DFT results

iPrOH adsorbed on amorphous SiO2 with 4.1 F per nm² (undissociated, 0.69 molecules/nm²) was studied in rev-vdW-DF2//r2SCAN+rVV10 (remark: not checked against measurements; one small patch, and a learned potential made the glass; the surface is metastable, as it has a lower form), where its adsorption energy, defined as E(adsorbate/surface) − E(surface) − E(free adsorbate) equals -0.49 eV.